r²SCAN gives Zn2SnO4 (P4122) with Si on 12.5% of the Zn sites (3.1×10²¹ cm⁻³) (periodic array of neutral dopants, site beside 4 O, at the undoped r2SCAN lattice, site symmetry 1, no spin-orbit coupling) (remark: not checked against measurements; the host is distorted throughout the cell) a calculated mean energy of the in-gap impurity band above the valence band maximum of 2.21 eV, a calculated lower edge of the impurity band (IB) in the bandgap relative to EV of 1.19 eV, a calculated E_top − E_VBM for the impurity band in the gap of 2.55 eV, an in-gap impurity band filling of 100 %, a Si character of the in-gap impurity band of 2 % and a weight of the in-gap impurity band on the neighbors of Si of 17 %.